Simulation summary

* short-circuited Ir(111)/Hf0.5Zr0.5O2(111)/Ir(111) capacitor with the film in the ferroelectric Pca2_1 phase, 6 cation planes thick, ordered alloy, fcc Ir strained to fit the film, abrupt single-domain model, polarization counted from cubic fluorite, with 1 O removed for each outermost cation at its top interface, polarized away from the top interface: r2SCAN+rVV10 (remark: not checked against measurements) Φ_n(top interface) − Φ_n(stoichiometric top interface) -0.52 eV
* W/o-Hf0.5Zr0.5O2/W stack in short circuit ((001)-oriented Pca2_1 film, (110)-oriented metal), 8 cation planes thick, ordered alloy, bcc W strained to fit the film, abrupt single-domain model, polarization counted from cubic fluorite, with 1 O added for each outermost cation at its top interface, polarized toward the top interface: RPBE on r2SCAN+rVV10 geometries (remark: not checked against measurements) Φ_n(top interface) − Φ_n(stoichiometric top interface) -0.56 eV